Computed values

(0 0 1) chalcopyrite SnBeAs₂ surface by DFT-r2SCAN -> surface energy σ 0.9 J/m2
(1̄ 1 1) Cd₁₅Mg₈GeS₂₄ surface [P1, triclinic] by DFT-r2SCAN -> surface energy σ 0.4 J/m2
Hf3Re [Immm], (013) surface by DFT-PBEsol -> surface energy σ 2.2 J/m2
(0 0 1) Al₅Co₂Hf surface [I4/mmm, tetragonal] by DFT-r2SCAN -> surface energy σ 1.8 J/m2
C4S2F12 [P21/c], (10-4) surface by r²SCAN+rVV10 -> surface energy σ 0.1 J/m2
(2 1 0) anticotunnite magnesium silicide surface by DFT-r2SCAN -> surface energy σ 0.8 J/m2
(2 1 1) La₄Sb₃ surface [I4̄3d, cubic] by DFT-r2SCAN -> surface energy σ 0.9 J/m2
(1 1 1) antifluorite beryllium carbide surface by DFT-r2SCAN -> surface energy σ 1.5 J/m2
(0 2 1) Li₂SiTe₃ surface [Cc, monoclinic] by DFT-r2SCAN -> surface energy σ 0.3 J/m2
PZT 40/60 (Pb₅Zr₂Ti₃O₁₅) [Pmm2, orthorhombic], (0 2 1) face by DFT-r2SCAN -> surface energy σ 1.0 J/m2
(0001) Nb₂CS MAX phase surface by DFT-r2SCAN -> surface energy σ 1.0 J/m2
(202̄1) Ru₃CeB₂ surface [P6/mmm, hexagonal] by DFT-r2SCAN -> surface energy σ 2.2 J/m2
Zr3Fe4Si4 [Immm], (010) surface by DFT-r2SCAN -> surface energy σ 2.2 J/m2
(101̄1) Ga₂Sr₃O₆ surface [R3̄, rhombohedral] by DFT-r2SCAN (remark: perhaps lowered by a distortion) -> surface energy σ 1.0 J/m2
Nb2Co3Ge [P63/mmc], (11-22) surface by DFT-r2SCAN -> surface energy σ 2.5 J/m2
(3 3 1) alpha-calcium surface by r²SCAN+rVV10 -> surface energy σ 0.6 J/m2
ScPd7Si2 [I4/mmm], (102) surface by DFT-r2SCAN -> surface energy σ 1.6 J/m2
(1 0 0) SnBeAsP surface [Cc, monoclinic] by DFT-r2SCAN (remark: may be polar) -> surface energy σ 0.9 J/m2
(4 1 1) Co₈Fe surface [I4/mmm, tetragonal] by DFT-r2SCAN -> surface energy σ 2.6 J/m2
(1 0 1) Cu₃SiO₄ surface [I4̄2m, tetragonal] by r²SCAN+U+rVV10 -> surface energy σ 1.0 J/m2
(1 1 0) WThSi₂ surface [Pnma, orthorhombic] by DFT (LDA) -> surface energy σ 1.9 J/m2
strontium trisulfide (SrS₃) [P4̄2₁m, tetragonal], (1 0 1) face by DFT-r2SCAN -> surface energy σ 0.4 J/m2
(112̄1) Ga₂ZnSc₃ surface [P3̄m1, trigonal] by DFT-r2SCAN -> surface energy σ 1.5 J/m2
(1 0 0) Ta₁₅Zn₈CuN₃₂ surface [C2, monoclinic] by DFT-r2SCAN (remark: may be polar) -> surface energy σ 1.2 J/m2